First-principles data

Crystal; Symmetry; System; Method; Remark; Result
orthorhombic La₃Pt₄Zn₄; Immm, No. 71; crystal structure from r²SCAN, cell edges a, b, c in order of increasing length; PBEsol + Boltzmann transport with a constant mean free path; "the same calculation in r2SCAN missed its lab check; the mean Hall coefficient's sign depends on the scattering that is assumed; so anisotropic that a polycrystal's value can lie far from the mean"; "weak-field ordinary Hall coefficient at 295 K with the magnetic field along the a axis 3.13 ×10⁻¹⁰ m³/C; ordinary R_H at 295 K (H ∥ b, low-field limit, negative if electron-like) -1.46 ×10⁻¹⁰ m³/C; ordinary weak-field Hall coefficient at 295 K with the field along the c axis (negative for electron-like carriers) -1.71 ×10⁻¹⁰ m³/C; direction-averaged ordinary low-field Hall coefficient R_H at 295 K (negative for electrons) -0.011 ×10⁻¹⁰ m³/C"
gas-phase oxidative addition of SiH₂Cl₂ to Ir(CH₂CHCH₂)(CO)₂ to form Ir(CH₂CHCH₂)(SiH₂Cl)Cl(CO)₂; -; -; r2SCAN-D4//ωB97X-D3(BJ); the same calculation in ωB97M-V missed its lab check on transition metals' reaction enthalpies; enthalpy of reaction at 298 K -29.6 kJ mol⁻¹
an isolated pair of neutral Ne and Sb atoms; -; lowest electronic state found, relative to the separate atoms; scalar-relativistic ωB97M-V; not checked against measurements; "potential energy of interaction with the atoms 1.1 Å apart 56.48 eV; potential energy of interaction with the atoms 1.2 Å apart 35.79 eV; potential energy of interaction with the atoms 1.3 Å apart 23.07 eV; potential energy of interaction with the atoms 1.4 Å apart 15.20 eV; potential energy of interaction with the atoms 1.5 Å apart 10.27 eV; potential energy of interaction with the atoms 1.6 Å apart 7.145 eV"
gaseous Al(CH3CH(CH2)CH3)2(Me-amd); -; 10 Pa in 100 Pa of N2, Me-amd: N,N'-dimethylacetamidinate; unimolecular rate theory on CCSD(T)//PBE0-D3(BJ); "the same calculation in ωB97M-V missed its lab check on main-group rates; faster routes may be missing"; "decadic logarithm of the overall unimolecular decomposition rate by single-step reactions, in s⁻¹, at 100 °C -18.9; decadic logarithm of the overall unimolecular decomposition rate by single-step reactions, in s⁻¹, at 200 °C -12.1; decadic logarithm of the overall unimolecular decomposition rate by single-step reactions, in s⁻¹, at 300 °C -7.6; decadic logarithm of the overall unimolecular decomposition rate by single-step reactions, in s⁻¹, at 400 °C -4.3; temperature at which the overall one-step unimolecular dissociation rate reaches 0.01 s⁻¹ 475 °C"
isolated system of one neutral cobalt atom and one neutral lanthanum atom; -; energies in the center-of-mass system, classical scattering by the repulsive branch of the lowest state identified; scalar-relativistic r2SCAN; not checked against measurements; "transport cross section at 100 eV 3.95 Å²; transport cross section at 300 eV 2.64 Å²; transport cross section at 1000 eV 1.53 Å²; transport cross section at 3000 eV 0.816 Å²"
amorphous Ga-Zn oxide (Ga:Zn = 1:5); -; "Zn atom (neighbours O at 1.96, 1.97, 1.99 and 2.03 Å; nearest metal Zn at 2.63 Å; 2.59 Å from the defect) at interstitial H (charge +1; as a hydroxyl; nearest metals Zn at 2.4 Å, Zn at 2.6 Å, Zn at 2.6 Å, Zn at 2.6 Å and Zn at 2.7 Å)"; r2SCAN ΔSCF; "not checked against measurements; a learned potential made the glass; without the cell's charged background, about 0.2 eV higher per unit of positive charge"; E_B(Zn 2p) − ⟨E_B(Zn 2p, defect-free film)⟩ -0.02 eV
methyl-terminated amorphous SiO₂ with residual OH (2.8 Si-CH₃ and 1.4 OH per nm²), a model of SiOCH; -; "reaction O-H* + RuCpEt(CO)2 → O-RuEt(CO)2* + CpH (RuCpEt(CO)2 = dicarbonyl(cyclopentadienyl)(ethyl)ruthenium) at a full inhibitor layer of acetic acid (bound by AcOH + OH* → C2H3O2* + H2O; 0.7 per nm²), at a gas pressure of 10 Pa, in a 1.45 nm² simulation cell"; transition-state theory on r2SCAN+rVV10; "not checked against measurements; one patch of a glass that a learned potential made; the slab may have a lower form; with estimated vibrations"; "Arrhenius activation energy for reaction from the adsorbed state (250 °C) 1.65 eV; log10 of the prefactor of the reaction from the adsorbed state in s⁻¹ at 250 °C 12.4; log10 k_fwd (k_fwd in s⁻¹, adsorbed reactant) at 250 °C -3.5; log10 k_r (reverse reaction, k_r in s⁻¹) at 250 °C 11.1; Arrhenius activation energy of the gaseous product's desorption step, 250 °C 0.92 eV; log₁₀ of the Arrhenius prefactor for desorption of the gaseous reaction product, in s⁻¹, at 250 °C 17.5"
β-Si3N4; P63/m; interstitial Ir, in its lowest form at each charge; DD-r2SCAN; not checked against measurements; "minimum principal component of the elastic dipole tensor, charge state -1, Fermi level at the valence band maximum (positive for expansion) -5.9 eV; elastic dipole P_mid (intermediate eigenvalue, positive for outward expansion of the crystal), charge -1, E_F = VBM 13.4 eV; maximum principal elastic dipole, charge -1, E_F − E_VBM = 0 (positive for expansion) 16.7 eV"
amorphous InGaZnO₄ with a low mass density of 5.24 g cm⁻³; -; "In atom (with a share of the trapped electrons; neighbours O at 2.16, 2.17, 2.32 and 2.39 Å; nearest metal Ga at 2.64 Å; 2.59 Å from the defect) at an O vacancy holding one H (charge -1; as H on metal; the missing O was bonded to 2 Ga and 1 Zn; nearest metals Ga at 2.0 Å, Ga at 2.2 Å, In at 2.6 Å, Zn at 2.6 Å and Ga at 3.3 Å)"; LAK on r2SCAN geometries; "such values missed their lab check, which had only other elements; a learned potential made the glass; it may ionize in a larger cell; metals trap two of the electrons, and in HSE06 such forms are almost never as stable as charge +1"; "¹¹⁵In C_Q -254 MHz; η (EFG) 0.59"
adsorbed CH₃C(C)CH₃ on Mo(110); -; -; rev-vdW-DF2; -; "Bader net charge Q_ads -0.91 e; adsorption-induced work function change at a coverage of one adsorbate per 1.12 nm² -0.42 eV; wavenumber of the stiffest harmonic adsorbate mode 3002 cm⁻¹"
gas-phase oxidative addition of SiH₂Cl₂ to CuI to form Cu(SiH₂Cl)ClI; -; -; transition-state theory with Eckart tunneling on ωB97M-V//ωB97X-D3(BJ); "this method missed its lab check on rates; needs a change of spin, so may be far slower; may be far slower at low pressure; a path in another spin may be far faster"; "base-10 logarithm of the probability of reaction per collision on the triplet surface at 100 °C in the high-pressure limit -34.3; base-10 logarithm of the probability of reaction per collision on the triplet surface at 200 °C in the high-pressure limit -27.8; base-10 logarithm of the probability of reaction per collision on the triplet surface at 300 °C in the high-pressure limit -23.5; base-10 logarithm of the probability of reaction per collision on the triplet surface at 400 °C in the high-pressure limit -20.5"
HfO₂(-111) (monoclinic, chlorinated surface, 9.2 Cl/nm²); -; ligand transfer Cl* + HCOOH → HCOO* + HCl, which hands HCOO to a top Hf atom (originally bonded to 4 O and 3 Cl), A = 1.31 nm² per surface cell; rev-vdW-DF2//r2SCAN+rVV10; "r2SCAN+rVV10 missed its lab check on barriers; a lower path may exist; includes a rearrangement after desorption; includes the strain of a crowded layer"; max_(i<j) (E_j − E_i) along the reaction path, including desorption 1.07 eV
a-In–Ga–Zn–O with cation ratio In:Ga:Zn = 2:3:1; -; "O atom (neighbours Ga at 1.82 Å (which has 3 O), Zn at 1.97 Å (4 O), In at 2.26 Å (6 O); 1.74 Å from the defect) at an O vacancy (charge 0; the missing O was bonded to 1 In, 1 Ga and 1 Zn; nearest metals Ga at 1.4 Å, Zn at 2.0 Å, In at 2.0 Å, In at 3.3 Å and Zn at 3.4 Å)"; LAK ΔSCF on r2SCAN geometries; "not checked against measurements; a learned potential made the glass"; E_B(O 1s) − ⟨E_B(O 1s, defect-free film)⟩ -0.65 eV
aluminum at the coincidence-lattice interface of iridium (111) with the (0001) face of β-phase Si₃N₄; -; Γ = 1/1.60 atoms/nm², 25:3 interface supercell, twisted by 30°, Si₃N₄ lattice strained 3.2% and 3.2%; RPBE; "the same calculation in r2SCAN missed its lab check; an idealized interface, with no sites tried inside the Si3N4; includes a transfer of charge that parted faces wouldn't have"; Rice-Wang ΔW_sep per solute, solute retained on the cleaved Si₃N₄ surface (< 0 embrittling) 2.26 eV
alpha-Al2O3; R-3c; Sb on Al's site, net spin 1 μB at charge -3 and 0 μB at charge -4, in a metastable form at charge -4; HISS; "one charge is never the lowest (negative U); an unsure charge correction; such values missed their lab check"; PL band width W(0 K) for hole capture by the -4 state 0.69 eV
the aqueous cleavage of the Si-C bond of Si(OH)2F-CH3 (a cluster model of a low-k organosilicate) by OH⁻; -; 3 further explicit waters, etchant at 1 mol/L, associative path; B3LYP-D4/C-PCM; this method missed its lab check; Gibbs free energy rise ΔG (25 °C, between the two barrier-defining points of ωB97M-V) 164.9 kJ mol⁻¹
B1 NZr; -; V_Zr; DFT (PBEsol); not checked against measurements; "formation energy relative to the unstrained crystal at -1.5% hydrostatic volume strain -83 meV; formation energy relative to the unstrained crystal at +1.5% hydrostatic volume strain 71 meV; formation energy shift under -2% in-plane biaxial strain on (001) -247 meV; formation energy shift under +2% in-plane biaxial strain on (001) 90 meV; strain-induced shift in formation energy, uniaxial stress along [100], ε = -1% -46 meV; strain-induced shift in formation energy, uniaxial stress along [100], ε = +1% 24 meV"
a-In–Ga–Zn–O with cation ratio In:Ga:Zn = 1:3:2; -; "Ga atom (bonded to 3 O and 1 H; to 4 O without the defect; 1.72 Å from the defect) at an O vacancy holding one H (charge +1; as H on metal; the missing O was bonded to 2 Ga and 1 Zn; nearest metals Ga at 2.0 Å, Ga at 2.0 Å, Zn at 2.9 Å, Ga at 3.2 Å and Ga at 3.3 Å)"; HSE06 on r2SCAN geometries; "such values missed their lab check; a learned potential made the glass"; ⁷¹Ga C_Q 25.0 MHz
isolated system of one neutral sodium atom and one neutral iridium atom; -; head-on approach along the lowest potential curve found, at the stated c.m. energy; scalar-relativistic ωB97M-V; not checked against measurements; "apsis of the collision at 300 eV 0.757 angstrom; apsis of the collision at 1000 eV 0.535 angstrom; apsis of the collision at 3000 eV 0.3684 angstrom"
intrinsic stacking fault lying in the (111) plane of random substitutional fcc Ag₀.₇₅Pd₀.₂₅; -; without solute segregation; r2SCAN meta-GGA; this method missed its lab check; SFE 30.4 mJ/m²
substitutional Cl at the O site in a-InGaZnO with In:Ga:Zn = 4:1:1; -; O site originally coordinated by Zn (2.02 Å) and three In (2.16, 2.16 and 2.39 Å); DD-PBE0; "a learned potential made the glass; not checked against measurements; one site in one model"; trap depth E_c − E_t (+/−) -0.64 eV
gaseous CBrI3; -; name: bromotriiodomethane; PBE0-D3(BJ)//ωB97X-D3(BJ); not checked against measurements; "IP_ad (cation rearranges during geometry optimization) 8.85 eV; EA_v 1.59 eV; EA_ad 2.11 eV; vertical detachment energy of the anion 2.73 eV"
gas-phase reaction Si(CH3)3(N(CH3)2) + Si(NH2)(OSiH3)3 → Si(CH3)3(NH2) + Si(OSiH3)3(N(CH3)2); -; "second reactant: a molecular model of an amino group on oxide; surface modeled: silicon oxynitride"; transition-state theory with Eckart tunneling on ωB97M-V//ωB97X-D3(BJ); "not checked against measurements; part of the path wasn't followed, so the barrier may be higher"; "log10 of the high-pressure-limit rate constant (cm³ molecule⁻¹ s⁻¹) at 100 °C -31.7; log10 of the high-pressure-limit rate constant (cm³ molecule⁻¹ s⁻¹) at 200 °C -29.1; log10 of the high-pressure-limit rate constant (cm³ molecule⁻¹ s⁻¹) at 300 °C -27.4; log10 of the high-pressure-limit rate constant (cm³ molecule⁻¹ s⁻¹) at 400 °C -26.1"
step in which adsorbed CH₂CHCHCHO and adsorbed O react to give adsorbed CH₂CHCHCO and adsorbed OH on Ru(0001); -; -; harmonic transition-state theory on RPBE//rev-vdW-DF2; -; "common logarithm of the rate constant of the forward reaction in s⁻¹ per site, at 200 °C and unit coverages -1.2; common logarithm of the rate constant of the forward reaction in s⁻¹ per site, at 300 °C and unit coverages 1.3; common logarithm of the rate constant of the forward reaction in s⁻¹ per site, at 400 °C and unit coverages 3.1; log10 of the reverse reaction rate per site in s⁻¹ at unit coverages and 300 °C 4.0"
reaction TaF₅* + AlH₃* → AlH₃F* + TaF₄* on the Al-terminated Al₃Ta(110) surface; -; -; rev-vdW-DF2; -; "Ta-F separation at the saddle point for the dissociating bond 2.99 angstrom; transition-state F–Al distance for the bond being formed 2.51 angstrom; magnitude of the imaginary vibrational wavenumber at the saddle point, slab kept rigid 115 cm⁻¹; net adsorbate charge at the transition state from Bader analysis -2.97 e; zero-point energy contribution to the forward activation barrier -0.04 eV"
α-AlF3(01-12) at its sixfold site; -; ligand transfer F* + Hacac → acac* + HF, which hands acac to a top Al atom (originally bonded to 6 F), 1.92 nm² cell; transition-state theory on rev-vdW-DF2//r2SCAN+rVV10; "r2SCAN+rVV10 missed its lab check on barriers; a lower path may exist; the barrier may be largely the molecule's release from another site"; "log10 k (k in s⁻¹) at 150 °C, starting from the adsorbed state -11.5; log10 k (k in s⁻¹) at 250 °C, starting from the adsorbed state -6.8; log10 k (k in s⁻¹) at 350 °C, starting from the adsorbed state -3.7"
N-decorated O vacancy near the interface of amorphous SiO₂ on amorphous InGaZnO₄; -; d_int = 1.6 Å (in a-SiO₂, from interface #1); HSE06 hybrid DFT; one site in one model; "net spin magnetic moment in charge state -1 0.00 Bohr magnetons; N–Si bond length, the shortest bond of the N atom, in charge state -1 1.658 angstrom; IAO-based partial atomic charge on N at total charge -1 -1.31 e"
Si(100)-(2×1), with one F on each dimer atom; -; "etch step (*Si)2GeF2 + F2(g) → (*Si)GeF3 + *SiF (F2 breaking the Ge-Si back bond; once the site has reacted with 1 F2; Ge in place of the reacting Si atom), 1.18 nm² cell"; r2SCAN+rVV10; not checked against measurements; E_rxn at the lowest-energy site found, separated reactants → product -6.89 eV
gaseous CoOF2⁻; -; quintet, anion of: difluorooxocobalt; ωB97X-D3(BJ); -; "mode 1 harmonic frequency (6 modes sorted low to high) 160 cm⁻¹; mode 2 harmonic frequency (6 modes sorted low to high) 181 cm⁻¹; mode 3 harmonic frequency (6 modes sorted low to high) 192 cm⁻¹; mode 4 harmonic frequency (6 modes sorted low to high) 523 cm⁻¹; mode 5 harmonic frequency (6 modes sorted low to high) 542 cm⁻¹; mode 6 harmonic frequency (6 modes sorted low to high) 870 cm⁻¹"
SF₆ adsorbate on dimerized Si₀.₅Ge₀.₅(100), 2×1 reconstruction, every dimer atom carrying exactly one Cl; -; intact molecule, surface coverage 0.82 nm^-2; rev-vdW-DF2//r2SCAN+rVV10; "not checked against measurements; one random arrangement of the alloy"; E_slab+ads − E_slab − E_ads,free -0.14 eV
single Cu adatom on the Cu_0.75In_0.25 surface alloy on Cu(111) (alloyed in the top layer only); -; -; RPBE; "the same calculation in r2SCAN+rVV10 missed its lab check on metal adatoms; the added element's arrangement is assumed"; atomic adsorption energy with respect to the isolated atom (negative means binding) -2.430 eV
wurtzite AlN with Zn on 8.33% of the cation sites and Si on 8.33% of the cation sites; -; (0001) film at +3% biaxial strain, one quasi-random Al40Zn4Si4N48 cell, uniform polarization reversal through the layered hexagonal structure; r2SCAN meta-GGA; not checked against measurements; "polarization switching barrier 257.2 meV per formula unit; end-point energy difference of the switching path (final minus initial) at fixed dopant arrangement 0.9 meV per formula unit; ½ΔP on switching, c-axis component 122.9 μC/cm²"